DFT results

formula & space group & functional & formation energy [eV per atom] \\
\hline
Ti2V2Au & I4/mmm & LAK & -0.17 \\
TaReS$_3$Te & #156 & rVV10 & -0.49 \\